DFT results

With LAK on r2SCAN geometries, we obtain for an O atom (bonded to 2 Ga and 1 Zn; to 2 Ga and 2 Zn without the defect; 3.98 Å from the defect) at interstitial H (charge +1; as a hydroxyl; nearest metals Zn at 2.3 Å, Zn at 2.4 Å, Ga at 2.5 Å, Zn at 2.5 Å and Zn at 2.6 Å) in amorphous Ga-Zn oxide (Ga:Zn = 1:2) (remark: such values missed their lab check; a learned potential made the glass) a quadrupole coupling C_Q of ¹⁷O of 5.09 MHz.

With HSE06 on r2SCAN geometries, we obtain for an H atom (of a hydroxyl; nearest O at 0.983 and 1.71 Å; its O has Zn at 1.97 Å (which has 4 O), Zn at 2.15 Å (5 O), Ga at 2.18 Å (6 O)) at interstitial H (charge -1; as a hydroxyl; nearest metals Zn at 2.5 Å, Ga at 2.6 Å, Ga at 2.6 Å, Zn at 2.7 Å and In at 3.0 Å) in InGaZnO4 in the amorphous state (remark: such values missed their lab check, which had only other elements; a learned potential made the glass; it may ionize in a larger cell; metals trap two of the electrons, and in HSE06 such forms are almost never as stable as charge +1; includes a lasting rearrangement of the glass) a quadrupole coupling C_Q of ²H of 0.231 MHz and a field-gradient asymmetry η of 0.02.

Calculations on a Sn atom (in a molecule with no bond to the surface; bonded to 4 N) of intact adsorbed Sn(NMe2)4 on α-cristobalite SiO2(101) with 4.9 single silanols per nm² (coverage 0.61 per nm²) with HSE06 ΔSCF on r2SCAN+rVV10 geometries (remark: not checked against measurements) yield a core-level Sn 3d5/2 binding-energy shift (relative to Sn bonded to 4 N in gaseous Sn(NMe2)4) of 1.28 eV.

Calculations on 1/2[1-10](111) slip in TiAl (P4/mmm, No. 123) (ε_zz = −3% (z ∥ plane normal), enthalpy at the corresponding fixed σ_zz) with r²SCAN (remark: not checked against measurements; a lower, probably false magnetic state was set aside) yield a unstable stacking fault energy (also relaxed sideways) of 612 mJ/m² and a fraction of the slip at the energy's maximum (also relaxed sideways) of 0.3.

With HSE06-D3(BJ)//r2SCAN+rVV10, we obtain for the ligand transfer F* + TiCl4 → Cl* + TiFCl3, which hands Cl to a top Al atom (originally bonded to 3 O and 3 F) on (0001) surface of fluorinated α-Al2O3, 15.3 F atoms/nm² (1.37 nm² supercell) (remark: not checked against measurements) an adsorption energy before reaction (negative if bound) of -0.50 eV and a reaction energy (from the separated reactants to the separated products, in the surface's lowest form found) of 0.81 eV.

With HSE06 ΔSCF on r2SCAN geometries, we obtain for Ta on Si's site in β-Si3N4 (P63/m) (charge +1, atom: N with 2 Si at 1.75 Å and 1 Ta at 1.92 Å, 1.9 Å from the defect) (remark: such values missed their lab check) a core-level N 1s binding-energy shift (relative to the same site in the perfect crystal) of 0.72 eV and a core-level N 1s binding-energy shift (relative to the mean over N's sites in the perfect crystal) of 0.82 eV.

Calculations on H2O adsorbed on hydroxylated monoclinic HfO2(001) with 7.6 × 10¹⁴ bridging OH per cm² (0.95 intact molecules per nm²) with RPA+rSE@PBEsol//r2SCAN+rVV10 (remark: not checked against measurements) yield an adsorption energy (negative if bound) of -1.00 eV.

Calculations on a silicon substitutional on oxygen in hexagonal La2O3 (P-3m1, No. 164) (2d site, 4 La + 3 O neighbours, mean distance 2.60 Å) with DD-RSH-CAM (remark: r2SCAN misplaces the host's 4f levels; a charge may not be stable; the host's gap may be too wide) yield a transition level above valence band (+5/+4) of 3.93 eV and a transition level below conduction band (+5/+4) of 2.35 eV.

With RPBE, we obtain for the Σ57 (227)[1-10] symmetric tilt grain boundary in fcc Rh (remark: not checked against measurements; the cut leaves faces that lie above the crystal's plain ones) a work of separation of 3.73 J/m².

Calculations on a native oxygen interstitial in wurtzite ZnO (P63mc, No. 186) (lowest-energy structure taken separately for each charge) with HSEsol (remark: not checked against measurements) yield a relaxation volume (charge 0) of 10.6 Å³, a slope of the formation energy with tensile biaxial strain in the (001) plane (charge 0) of -125 meV/%, a slope of the formation energy with tensile strain under uniaxial stress along [100] (charge 0, minimum over orientations) of -46 meV/% and a slope of the formation energy with tensile strain under uniaxial stress along [100] (charge 0, maximum over orientations) of -12 meV/%.

Calculations on P42/mnm SnO2 with [W_Sn] = 1.7×10²¹ cm⁻³ (6.25% of Sn sites) (periodic dopants in the neutral charge state, lattice vectors of the r2SCAN-relaxed undoped host, spin-orbit effects omitted) with LAK on r2SCAN geometries (remark: not checked against measurements; one dopant per cell can't show mixed charge states; dopant states pin the Fermi level, so the carrier count is an estimate) yield a number of free electrons per dopant of 0.34.

Calculations on charge-compensated La/Ge co-doped polar orthorhombic HfO2 (Pca2_1) with La on 12.5% and Ge on 6.25% of cation sites and vacancies on 3.12% of O sites (zero pressure, one Hf26La4Ge2O62 SQS) with HSE06 (remark: not checked against measurements; the polar phase is strongly distorted) yield a lattice constant a of 5.349 Å, a lattice constant b of 5.119 Å and a lattice constant c of 5.120 Å.

Calculations on interstitial Pt in PtAl2 (Fm-3m) (in an open site, not as a dumbbell, lowest such form found) with r2SCAN + dilute-defect thermodynamics (remark: not checked against measurements) yield an effective (Arrhenius) formation energy at 300 °C (stoichiometric crystal) of 0.50 eV, an effective (Arrhenius) formation energy at 300 °C (0.2 at.% excess Al) of 1.49 eV and an effective (Arrhenius) formation energy at 300 °C (0.2 at.% excess Pt) of 0.00 eV.

With RPBE//rev-vdW-DF2, we obtain for hydrogen transfer from adsorbed CH3NH to the N-terminated ε-TaN(10-11) surface to form adsorbed CH3N (remark: not checked against measurements) a reaction energy (each species adsorbed separately) of -0.62 eV.

With PBE0-D3(BJ), we obtain for the gas-phase reaction MoO2(tBu-amd)2 + H2 → MoO2H(tBu-amd) + HtBu-amd (tBu-amd: N,N'-di-tert-butylacetamidinato) (remark: not checked against measurements) a reaction enthalpy at 298 K of 22.5 kJ/mol and a reaction entropy at 298 K and 1 bar of 116 J/(mol K).

With RPBE, we obtain for the NiAl(110)/O-terminated α-quartz SiO2(0001) coincidence interface with P substituted on Ni sites (one impurity atom per 1.74 nm², near-coincidence match of 15:8 surface cells, in-plane rotation 30°, misfit accommodated by straining SiO2 2.9% and 0.8%) (remark: the same calculation in r2SCAN missed its lab check; an idealized interface, with no sites tried inside the SiO2; the partner has distorted; the fracture surfaces are metastable; the conductor would break within itself first; the bare oxygen-rich face may have a lower form) a Rice-Wang change in the work of separation per solute atom (negative if embrittling) (solute on the NiAl fracture surface) of -0.10 eV.

Calculations on the reaction Al(Me-amd)Cl* → Al(Me-amd)* + Cl* on Al/Sc-terminated Al3Sc(111) (Me-amd: N,N'-dimethylacetamidinate) with RPBE//rev-vdW-DF2 (remark: the top lies below the separated reactants or products) yield an activation barrier from the adsorbed reactant of 0.15 eV.

With r2SCAN+rVV10, we obtain for polar orthorhombic (Pca21) Hf0.5Zr0.5O2 with Y on 6.25% of the cation sites and compensating vacancies on 1.56% of the O sites ((111) film at +3% biaxial strain, one quasi-random Hf15Zr15Y2O63 cell) a mean Bader charge of Y of 2.25 e, a mean Bader charge of Hf of 2.73 e, a mean Bader charge of Zr of 2.69 e and a mean Bader charge of O of -1.36 e.

With r2SCAN+rVV10, we obtain for the etch step F2(g) → F (on a further Si) + F (on its neighbour Si and a further Ge), with the surface's Si-Ge parted (the first reaction of F2 near the Si-Ge dimer bond of (*Ge)(*GeF)(*Si)SiF) on Si0.5Ge0.5(100)-(2×1) with one F per dimer atom (initial bond lengths at one Si site: Si–F 1.59 Å, Si–Si 2.36 Å, Si–Ge 2.39 and 2.47 Å, cell area 1.22 nm²) (remark: one random arrangement of the alloy) a F-F distance at the transition state (a bond that the reaction breaks) of 1.45 Å and a lower bound on the transition state's imaginary frequency of 134 cm-1.

With HSE06 on r2SCAN geometries, we obtain for an In atom (bonded to 6 O; 3.72 Å from the defect) at interstitial H (charge -1; as a hydroxyl; nearest metals Ga at 2.4 Å, Zn at 2.5 Å, Ga at 2.8 Å, Ga at 2.9 Å and In at 3.0 Å) in amorphous In-Ga-Zn-O (In:Ga:Zn = 4:2:3) (remark: such values missed their lab check, which had only other elements; a learned potential made the glass; it may ionize in a larger cell; metals trap two of the electrons, and in HSE06 such forms are almost never as stable as charge +1; includes a lasting rearrangement of the glass) a quadrupole coupling C_Q of ¹¹⁵In of 164 MHz.

Calculations on the surface reaction MoCl5* + SiH3* ⟶ MoCl4* + SiH3Cl* on the Si-terminated Mo3Si(110) slab with r2SCAN+rVV10//rev-vdW-DF2 (remark: this method puts whole depositions too far uphill) yield a reaction energy (each species adsorbed separately) of -0.30 eV.

With HSE06 on r2SCAN+rVV10 geometries, we obtain for monoclinic (P21/c) HfO2 with La on 3.12% of the cation sites, Gd on 3.12% of the cation sites and compensating vacancies on 1.56% of the O sites (stress-free, one quasi-random Hf30LaGdO63 cell) (remark: not checked against measurements; 4f levels left out) a computed band gap (counting any defect levels) of 5.07 eV.

Calculations on adsorbed TiI4 on the clean (001) surface of C54-TiSi2 (0.64 intact molecules per nm²) with optB88-vdW (remark: not checked against measurements; partly dissociated, with a bond stretched by over 18%; the thin slab distorts; the surface is metastable, as it has a lower form) yield an adsorption energy (negative if bound) of -5.12 eV.

Calculations on polar orthorhombic (Pca21) HfO2 with Ti on 12.5% of the cation sites ((001) film at -2% biaxial strain, one quasi-random Hf28Ti4O64 cell, single domain, axis 1 the long one and 3 along the polarization as counted from fluorite) with r2SCAN+rVV10 (remark: not checked against measurements) yield an elastic constant C44 of 98 GPa, an elastic constant C55 of 106 GPa and an elastic constant C66 of 157 GPa.

Calculations on the gas-phase reaction Si(CH3)3(OC(CF3)(CHC(CF3)(O))) → Si(CH3)3(OH) + CF3CCC(CF3)O with transition-state theory on r2SCAN-D4//PBE0-D3(BJ) with Lindemann falloff (remark: the same calculation in ωB97M-V missed its lab check on main-group rates) yield a log10 of the rate constant in s⁻¹ (300 °C, in 100 Pa of N2) of -14.4.

With r2SCAN (VASP), we obtain for C on Ge's site at the extrinsic stacking fault on (111) in Ge (Fd-3m) (charge 0) (remark: not checked against measurements) a segregation energy (on the site nearest the fault plane, negative if bound) of 0.003 eV, a segregation energy (on the lowest site near the fault, negative if bound) of -0.007 eV and a change in the fault energy per 1% of sites (estimated for a dilute random solution) of -1.0 mJ/m².

Calculations on vacancy-assisted diffusion of substitutional indium on molybdenum sites in Mo (Im-3m, No. 229) (path: the lowest for long-range travel) with r²SCAN (remark: the same calculation in PBEsol missed its lab check) yield a lowest principal value of the saddle's elastic dipole less the ground state's orientation average (positive if it expands the crystal) of -3.0 eV, a middle principal value of the saddle's elastic dipole less the ground state's orientation average (positive if it expands the crystal) of 0.7 eV and a highest principal value of the saddle's elastic dipole less the ground state's orientation average (positive if it expands the crystal) of 4.2 eV.

With RPBE//rev-vdW-DF2, we obtain for the reaction MoO2* → MoO* + O* on Si-terminated tetragonal MoSi2(112) (remark: this method puts whole depositions too far uphill) a reaction energy (each species adsorbed separately) of 0.41 eV.

With transition-state theory on PBE0-D3(BJ)//ωB97M-V, we obtain for the gas-phase reaction Zr(iPr)4 → ZrH(iPr)3 + propene (remark: not checked against measurements; the saddle lies below the separated products) a log10 of the high-pressure rate constant in s⁻¹ (200 °C) of -0.5, a log10 of the high-pressure rate constant in s⁻¹ (300 °C) of 1.7 and a log10 of the high-pressure rate constant in s⁻¹ (400 °C) of 3.3.

With transition-state theory on HSE06-D3(BJ)//r2SCAN+rVV10, we obtain for the reaction H* + H* → H2(g) (recombinative desorption) at neighbouring atoms of two dimers in one row (Ge-H and Ge-H) on H-covered Ge(001)-2×1 with one Ga atom in place of the first atom's dimer partner (Ga not H-terminated, 2.56 nm² slab cell) (remark: r2SCAN+rVV10 missed its lab check on barriers) a log10 of the rate constant of crossing the barrier in s⁻¹ (300 °C) of -1.3, a log10 of the rate constant of crossing the barrier in s⁻¹ (400 °C) of 0.9 and a log10 of the rate constant of crossing the barrier in s⁻¹ (500 °C) of 2.5.

With HSE06, we obtain for a threefold-coordinated Ga atom with one dangling bond and three N neighbours, near the interface between Si3N4 and the polar faces of Al0.25Ga0.75N (0.6 Å into the Al0.25Ga0.75N from interface 1, the metal face, (0001), of Al0.25Ga0.75N against Si3N4, total charge 0, reaction: Ga-H + HF → Ga-F + H2) (remark: one path at one site in one model; the bonds that change differ from those named; the start was held apart, and is no minimum; not checked against measurements) an energy of the initial state relative to the neutral passivated site alone and HF in the gas of 2.09 eV.

Calculations on the gas-phase electron-impact dissociative ionization MoO + e⁻ → Mo⁺ + O + 2e⁻ with CCSD(T)//ωB97X-D3(BJ) (remark: not checked against measurements; a large triples correction) yield a thermochemical threshold energy at 0 K of 12.42 eV.